Calculated properties

* bcc W(100) roughened by 0.75 monolayer of its own atoms on random lattice sites, averaged over 2 independent structures, in-plane cell area 161 Å²: r2SCAN + Boltzmann transport (remark: this method missed its lab check; the bare face reconstructs in this cell) drift-momentum loss fraction 1 − p on electron scattering (specular = 0) 0.752, surface-scattering contribution to the resistivity–thickness product per surface, thick-film limit 14.63 μΩ cm nm
* C54 TiSi2(001) with 8.3 C atoms per nm², deposited at random and annealed, mean of 2 samples, 157 Å² surface cell, with a the shortest axis and c the longest: r2SCAN + Boltzmann transport (remark: this method missed its lab check on pure metals; the bare face reconstructs in this cell) drift-momentum loss fraction 1 − p on electron scattering (specular = 0) 0.812, current-direction-averaged slope of film resistivity versus inverse thickness per surface, thick-film limit 13.33 μΩ cm nm, resistivity increase due to surface scattering times film thickness, per surface, for thick films carrying current along [100] 14.56 μΩ cm nm, resistivity increase due to surface scattering times film thickness, per surface, for thick films carrying current along [010] 12.10 μΩ cm nm
* fcc Rh(100) with 7.8 C atoms per nm², deposited at random and annealed, mean of 2 samples, 116 Å² surface cell: r2SCAN + Boltzmann transport (remark: this method missed its lab check) drift-momentum loss fraction 1 − p on electron scattering (specular = 0) 0.664, surface-scattering contribution to the resistivity–thickness product per surface, thick-film limit 4.42 μΩ cm nm
* fcc Ir(111) after random deposition of 7.8 F atoms per nm² and a subsequent anneal, averaged over 2 independent structures, in-plane cell area 102 Å²: r2SCAN + Boltzmann transport (remark: this method missed its lab check) drift-momentum loss fraction 1 − p on electron scattering (specular = 0) 0.818, surface-scattering contribution to the resistivity–thickness product per surface, thick-film limit 4.80 μΩ cm nm
* thin melt-quenched WO3 liner on bcc W(100), layer areal density 45 atoms/nm², average of 2 samples, 161 Å² in-plane cell: LAK + Boltzmann transport (remark: the same calculation in r2SCAN missed its lab check; a learned potential made the layer; the bare face reconstructs in this cell; a lower electronic state was found but not used) drift-momentum loss fraction 1 − p on electron scattering (specular = 0) 0.818, surface-scattering contribution to the resistivity–thickness product per surface, thick-film limit 18.75 μΩ cm nm
* Al-terminated θ-CuAl2(110) with 4.3 Cl atoms per nm², deposited at random and annealed, mean of 2 samples, cut with its top layer 1.35 Å above the next (Al) layer, termination variant 1, 163 Å² surface cell: r2SCAN + Boltzmann transport (remark: this method missed its lab check on pure metals) drift-momentum loss fraction 1 − p on electron scattering (specular = 0) 0.702, current-direction-averaged slope of film resistivity versus inverse thickness per surface, thick-film limit 9.19 μΩ cm nm, resistivity increase due to surface scattering times film thickness, per surface, for thick films carrying current along [001] 8.77 μΩ cm nm, resistivity increase due to surface scattering times film thickness, per surface, for thick films carrying current along [1-10] 9.59 μΩ cm nm
* bcc Mo(211) roughened by a two-layer-high mound of about one monolayer of its own atoms, simulation cell covering 146 Å² of surface: LAK + Boltzmann transport (remark: the same calculation in r2SCAN missed its lab check) drift-momentum loss fraction 1 − p on electron scattering (specular = 0) 0.787, current-direction-averaged slope of film resistivity versus inverse thickness per surface, thick-film limit 9.34 μΩ cm nm, resistivity increase due to surface scattering times film thickness, per surface, for thick films carrying current along [1-1-1] 8.18 μΩ cm nm, resistivity increase due to surface scattering times film thickness, per surface, for thick films carrying current along [01-1] 10.49 μΩ cm nm
* one carbon atom per cell adsorbed on CsCl-type RhAl(110), simulation cell covering 100 Å² of surface: r2SCAN + Boltzmann transport (remark: this method missed its lab check on pure metals; a wider cell would probably scatter more) drift-momentum loss fraction 1 − p on electron scattering (specular = 0) 0.425, current-direction-averaged slope of film resistivity versus inverse thickness per surface, thick-film limit 12.03 μΩ cm nm, resistivity increase due to surface scattering times film thickness, per surface, for thick films carrying current along [001] 13.21 μΩ cm nm, resistivity increase due to surface scattering times film thickness, per surface, for thick films carrying current along [1-10] 10.93 μΩ cm nm, non-specular (diffuse) scattering cross section per defect 32.4 Å², rise in ρd above the clean-surface value, normalised to one defect per nm² 9.17 μΩ cm nm
* (100) surface of fcc copper covered by an ordered hydrogen overlayer of one atom per primitive surface cell, primitive in-plane cell: r2SCAN + Boltzmann transport (remark: this method missed its lab check; the layer's order was imposed; the layer has no moiré or disorder to scatter from) drift-momentum loss fraction 1 − p on electron scattering (specular = 0) 0.027, surface-scattering contribution to the resistivity–thickness product per surface, thick-film limit 0.31 μΩ cm nm
* hcp Ru(11-20) with one adsorbed Si atom per cell, 80 Å² surface cell: LAK + Boltzmann transport (remark: the same calculation in r2SCAN missed its lab check) drift-momentum loss fraction 1 − p on electron scattering (specular = 0) 0.753, current-direction-averaged slope of film resistivity versus inverse thickness per surface, thick-film limit 5.78 μΩ cm nm, resistivity increase due to surface scattering times film thickness, per surface, for thick films carrying current along [0001] 2.90 μΩ cm nm, resistivity increase due to surface scattering times film thickness, per surface, for thick films carrying current along [1-100] 8.65 μΩ cm nm, non-specular (diffuse) scattering cross section per defect 8.5 Å², rise in ρd above the clean-surface value, normalised to one defect per nm² 0.65 μΩ cm nm
* fcc Al(100) roughened by a half-monolayer strip of its own atoms between two straight steps, steps about 14.1 Å apart, 80 Å² surface cell: LAK + Boltzmann transport (remark: the same calculation in r2SCAN missed its lab check) drift-momentum loss fraction 1 − p on electron scattering (specular = 0) 0.357, current-direction-averaged slope of film resistivity versus inverse thickness per surface, thick-film limit 4.14 μΩ cm nm, per-surface coefficient of the 1/thickness term in thick-film resistivity along [011], parallel to the step edges 3.11 μΩ cm nm, Δρ⊥·t per surface in the large-thickness limit (current across the steps, along [01-1]) 5.18 μΩ cm nm
* one oxygen atom per cell adsorbed on MnP-type PtSi(010), simulation cell covering 134 Å² of surface: PBEsol + Boltzmann transport (remark: the same calculation in r2SCAN missed its lab check on pure metals) drift-momentum loss fraction 1 − p on electron scattering (specular = 0) 0.686, current-direction-averaged slope of film resistivity versus inverse thickness per surface, thick-film limit 20.52 μΩ cm nm, resistivity increase due to surface scattering times film thickness, per surface, for thick films carrying current along [100] 20.85 μΩ cm nm, resistivity increase due to surface scattering times film thickness, per surface, for thick films carrying current along [001] 20.22 μΩ cm nm, non-specular (diffuse) scattering cross section per defect 52.5 Å², rise in ρd above the clean-surface value, normalised to one defect per nm² 15.71 μΩ cm nm
* TiN-capped hcp Ru(11-20) with a thin, melt-quenched cap, layer areal density 45 atoms/nm², average of 2 samples, 80 Å² in-plane cell: r2SCAN + Boltzmann transport (remark: this method missed its lab check; a learned potential made the layer; so thin a layer can crystallize, which makes the result depend on the cell) drift-momentum loss fraction 1 − p on electron scattering (specular = 0) 0.685, current-direction-averaged slope of film resistivity versus inverse thickness per surface, thick-film limit 5.27 μΩ cm nm, resistivity increase due to surface scattering times film thickness, per surface, for thick films carrying current along [0001] 3.05 μΩ cm nm, resistivity increase due to surface scattering times film thickness, per surface, for thick films carrying current along [1-100] 7.49 μΩ cm nm
* SiO2-capped hcp Ru(11-20) with a thin, melt-quenched cap, layer areal density 38 atoms/nm², average of 2 samples, 80 Å² in-plane cell: PBEsol + Boltzmann transport (remark: the same calculation in r2SCAN missed its lab check; a learned potential made the layer) drift-momentum loss fraction 1 − p on electron scattering (specular = 0) 0.815, current-direction-averaged slope of film resistivity versus inverse thickness per surface, thick-film limit 6.30 μΩ cm nm, resistivity increase due to surface scattering times film thickness, per surface, for thick films carrying current along [0001] 3.37 μΩ cm nm, resistivity increase due to surface scattering times film thickness, per surface, for thick films carrying current along [1-100] 9.24 μΩ cm nm
* P21/m AuAl(010) roughened by a half-monolayer strip of its own atoms between two straight steps, steps about 12.7 Å apart, 160 Å² surface cell, cell with β = 92°: LAK + Boltzmann transport (remark: the same calculation in r2SCAN missed its lab check on pure metals) drift-momentum loss fraction 1 − p on electron scattering (specular = 0) 0.635, current-direction-averaged slope of film resistivity versus inverse thickness per surface, thick-film limit 12.96 μΩ cm nm, per-surface coefficient of the 1/thickness term in thick-film resistivity along [100], parallel to the step edges 15.39 μΩ cm nm, added resistivity times thickness per surface of a thick film (current perpendicular to [100], across the steps) 10.39 μΩ cm nm
* Si-terminated fluorite NiSi2(111) with one adsorbed F atom per cell, cut with its top layer 0.78 Å above the next (Ni) layer, 151 Å² surface cell: r2SCAN + Boltzmann transport (remark: this method missed its lab check on pure metals) drift-momentum loss fraction 1 − p on electron scattering (specular = 0) 0.531, surface-scattering contribution to the resistivity–thickness product per surface, thick-film limit 16.09 μΩ cm nm, non-specular (diffuse) scattering cross section per defect 5.3 Å², rise in ρd above the clean-surface value, normalised to one defect per nm² 1.61 μΩ cm nm